Simulation summary

We ran harmonic transition-state theory on rev-vdW-DF2 on the dissociation of adsorbed SiClF$_2$ into adsorbed SiF$_2$ and Cl on Si/Ti-terminated C54 TiSi$_2$(131) (a < b < c setting) (remark: this method missed its lab check on barriers) and found that its lg(k$_{fwd}$/s⁻¹) at 200 °C is 12.2, its lg(k$_{fwd}$/s⁻¹) at 300 °C is 12.2, its lg(k$_{fwd}$/s⁻¹) at 400 °C is 12.2 and its log10 of the reverse rate coefficient in s⁻¹ per surface site at 300 °C, for unit coverages of the reacting species is 7.1.
When the elementary step C$_2$H$_5$* + O* → C$_2$H$_4$* + OH* on Ru(0001) is calculated with harmonic transition-state theory on RPBE//rev-vdW-DF2, the base-10 logarithm of the per-site forward rate constant in s⁻¹ at 200 °C and unit coverages is 0.0, the base-10 logarithm of the per-site forward rate constant in s⁻¹ at 300 °C and unit coverages is 2.2, the base-10 logarithm of the per-site forward rate constant in s⁻¹ at 400 °C and unit coverages is 3.8 and the log10 of the reverse rate coefficient in s⁻¹ per surface site at 300 °C, for unit coverages of the reacting species is 6.0.
We ran harmonic transition-state theory on optB88-vdW//rev-vdW-DF2 on the formation of NHN* and H* from NH$_2$N* on the Mo/N-terminated β-Mo$_2$N(001) slab (remark: the same calculation in rev-vdW-DF2 missed its lab check on barriers) and found that its lg(k$_{fwd}$/s⁻¹) at 200 °C is 6.3, its lg(k$_{fwd}$/s⁻¹) at 300 °C is 7.5, its lg(k$_{fwd}$/s⁻¹) at 400 °C is 8.3 and its log10 of the reverse rate coefficient in s⁻¹ per surface site at 300 °C, for unit coverages of the reacting species is 0.0.
When the H-transfer step from adsorbed CH$_3$NCH to the Cu(111) surface, CH$_3$NCH* → CH$_3$NC* + H* is calculated with harmonic transition-state theory on RPBE//rev-vdW-DF2, the lg(k$_{fwd}$/s⁻¹) at 200 °C is 7.1, the lg(k$_{fwd}$/s⁻¹) at 300 °C is 8.3, the lg(k$_{fwd}$/s⁻¹) at 400 °C is 9.2 and the log10 of the reverse rate coefficient in s⁻¹ per surface site at 300 °C, for unit coverages of the reacting species is 5.7.